When potassium sodium niobate (KNaNb<sub>2</sub>O<sub>6</sub>) [R3] is calculated with r2SCAN+rVV10, the max. k_t² is 47.6 %, the maximum longitudinal piezoelectric strain coefficient is 160.0 pC/N, the maximum longitudinal piezoelectric stress coefficient is 7.64 C/m2, the maximum e<sub>31</sub>,f is 11.77 C/m2, the g<sub>33</sub>,max is 89.9 mV m/N and the largest ratio of the squared effective piezoelectric coefficient e<sub>31</sub>,f to the absolute permittivity is 98.1 GPa.
We ran r²SCAN on Na<sub>2</sub>S<sub>4</sub>O<sub>6</sub>·2H<sub>2</sub>O [C2] and found that its max. k_t² is 4.7 %, its maximum longitudinal piezoelectric stress coefficient is 0.28 C/m2, its maximum e<sub>31</sub>,f is 0.22 C/m2, its largest ratio of the squared effective piezoelectric coefficient e<sub>31</sub>,f to the absolute permittivity is 0.9 GPa and its hydrostatic piezoelectric coefficient d<sub>h</sub> is 5.4 pC/N.
When LiBi<sub>3</sub>O<sub>4</sub>Br<sub>2</sub> [Amm2] is calculated with r²SCAN, the max. k_t² is 5.6 %, the maximum longitudinal piezoelectric strain coefficient is 11.1 pC/N, the maximum longitudinal piezoelectric stress coefficient is 0.63 C/m2, the g<sub>33</sub>,max is 79.1 mV m/N, the hydrostatic piezoelectric coefficient d<sub>h</sub> is 14.2 pC/N and the maximum shear piezoelectric coefficient is 13.3 pC/N.
When ferroelectric sodium nitrite is calculated with r²SCAN, the max. k_t² is 1.1 %, the maximum longitudinal piezoelectric strain coefficient is 9.0 pC/N, the maximum longitudinal piezoelectric stress coefficient is 0.11 C/m2, the g<sub>33</sub>,max is 251.0 mV m/N, the hydrostatic piezoelectric coefficient d<sub>h</sub> is 1.9 pC/N and the maximum shear piezoelectric coefficient is 22.1 pC/N.
We ran r²SCAN on RbBe<sub>2</sub>F<sub>5</sub> [C2] and found that its max. k_t² is 1.0 %, its maximum longitudinal piezoelectric stress coefficient is 0.15 C/m2, its maximum e<sub>31</sub>,f is 0.06 C/m2, its largest ratio of the squared effective piezoelectric coefficient e<sub>31</sub>,f to the absolute permittivity is 0.1 GPa, its lowest eigenvalue of the piezoelectric strain tensor d<sub>3jk</sub> (field along polar axis 3) is -0.1 pC/N and its maximum thickness-shear mode (TSM) coupling k² is 1.0 %.
When Li<sub>3</sub>BiBrCl<sub>5</sub> [P1] is calculated with r²SCAN, the max. k_t² is 11.9 %, the maximum longitudinal piezoelectric strain coefficient is 34.3 pC/N, the maximum longitudinal piezoelectric stress coefficient is 0.78 C/m2, the g<sub>33</sub>,max is 219.1 mV m/N, the hydrostatic piezoelectric coefficient d<sub>h</sub> is 20.9 pC/N and the maximum shear piezoelectric coefficient is 47.2 pC/N.
We ran r²SCAN on BaGeTeO<sub>6</sub> [P312] and found that its max. k_t² is 0.0 %, its maximum longitudinal piezoelectric strain coefficient is 1.0 pC/N, its maximum longitudinal piezoelectric stress coefficient is 0.09 C/m2, its maximum e<sub>31</sub>,f is 0.16 C/m2, its g<sub>33</sub>,max is 11.0 mV m/N and its largest ratio of the squared effective piezoelectric coefficient e<sub>31</sub>,f to the absolute permittivity is 0.3 GPa.
When TlBi<sub>3</sub>O<sub>4</sub>Br<sub>2</sub> [Amm2] is calculated with r²SCAN, the max. k_t² is 3.4 %, the maximum longitudinal piezoelectric strain coefficient is 15.2 pC/N, the maximum longitudinal piezoelectric stress coefficient is 0.49 C/m2, the g<sub>33</sub>,max is 104.9 mV m/N, the hydrostatic piezoelectric coefficient d<sub>h</sub> is 8.9 pC/N and the maximum shear piezoelectric coefficient is 41.7 pC/N.
When CsTaB2O6 [Cm] is calculated with r²SCAN, the max. k_t² is 41.5 %, the maximum longitudinal piezoelectric stress coefficient is 5.57 C/m2, the maximum e<sub>31</sub>,f is 4.81 C/m2, the g<sub>33</sub>,max is 197.0 mV m/N, the hydrostatic piezoelectric coefficient d<sub>h</sub> is 32.8 pC/N and the maximum thickness-shear mode (TSM) coupling k² is 41.7 %.
When VO2F [Cc] is calculated with r²SCAN, the max. k_t² is 50.1 %, the maximum longitudinal piezoelectric strain coefficient is 45.9 pC/N, the maximum longitudinal piezoelectric stress coefficient is 2.15 C/m2, the g<sub>33</sub>,max is 295.7 mV m/N, the hydrostatic piezoelectric coefficient d<sub>h</sub> is 27.7 pC/N and the maximum shear piezoelectric coefficient is 76.5 pC/N.
We ran r²SCAN on Li<sub>2</sub>SrSnS<sub>4</sub> [I-42m] and found that its max. k_t² is 2.3 %, its maximum longitudinal piezoelectric strain coefficient is 8.2 pC/N, its maximum longitudinal piezoelectric stress coefficient is 0.38 C/m2, its g<sub>33</sub>,max is 88.0 mV m/N, its hydrostatic piezoelectric coefficient d<sub>h</sub> is 0.0 pC/N and its maximum shear piezoelectric coefficient is 25.5 pC/N.
When NaPO3NH3 [P63] is calculated with r²SCAN, the max. k_t² is 9.2 %, the maximum longitudinal piezoelectric strain coefficient is 8.8 pC/N, the maximum longitudinal piezoelectric stress coefficient is 0.49 C/m2, the maximum e<sub>31</sub>,f is 0.04 C/m2, the g<sub>33</sub>,max is 204.3 mV m/N and the largest ratio of the squared effective piezoelectric coefficient e<sub>31</sub>,f to the absolute permittivity is 0.0 GPa.
We ran r²SCAN on Sr<sub>2</sub>SiSeS<sub>3</sub> [P2<sub>1</sub>] and found that its max. k_t² is 10.7 %, its maximum longitudinal piezoelectric strain coefficient is 18.4 pC/N, its maximum longitudinal piezoelectric stress coefficient is 0.83 C/m2, its maximum e<sub>31</sub>,f is 0.28 C/m2, its g<sub>33</sub>,max is 143.1 mV m/N and its largest ratio of the squared effective piezoelectric coefficient e<sub>31</sub>,f to the absolute permittivity is 0.8 GPa.
When Li2HgOBr2 [Cmc21] is calculated with r2SCAN+rVV10, the max. k_t² is 9.7 %, the maximum longitudinal piezoelectric strain coefficient is 15.8 pC/N, the maximum longitudinal piezoelectric stress coefficient is 0.73 C/m2, the maximum e<sub>31</sub>,f is 0.39 C/m2, the g<sub>33</sub>,max is 161.7 mV m/N and the largest ratio of the squared effective piezoelectric coefficient e<sub>31</sub>,f to the absolute permittivity is 1.6 GPa.
When sodium hydroxide (NaOH) [Imm2] is calculated with r²SCAN, the max. k_t² is 21.0 %, the maximum longitudinal piezoelectric stress coefficient is 1.26 C/m2 and the maximum thickness-shear mode (TSM) coupling k² is 86.1 %.
We ran r²SCAN on K<sub>3</sub>MoO<sub>3</sub>F<sub>3</sub> [R3] and found that its max. k_t² is 11.7 %, its maximum longitudinal piezoelectric strain coefficient is 19.0 pC/N, its maximum longitudinal piezoelectric stress coefficient is 0.57 C/m2, its maximum e<sub>31</sub>,f is 0.28 C/m2, its g<sub>33</sub>,max is 275.9 mV m/N and its largest ratio of the squared effective piezoelectric coefficient e<sub>31</sub>,f to the absolute permittivity is 1.2 GPa.
When RbK₂TbCl₆ [R3, rhombohedral] is calculated with r²SCAN, the max. k_t² is 14.5 %, the maximum longitudinal piezoelectric stress coefficient is 0.42 C/m2 and the maximum e<sub>31</sub>,f is 0.40 C/m2.
We ran r²SCAN on lithium metagermanate (Li<sub>2</sub>GeO<sub>3</sub>) [Cc] and found that its max. k_t² is 15.6 %, its maximum longitudinal piezoelectric strain coefficient is 16.6 pC/N, its maximum longitudinal piezoelectric stress coefficient is 1.37 C/m2, its maximum e<sub>31</sub>,f is 0.90 C/m2, its g<sub>33</sub>,max is 163.0 mV m/N and its largest ratio of the squared effective piezoelectric coefficient e<sub>31</sub>,f to the absolute permittivity is 8.9 GPa.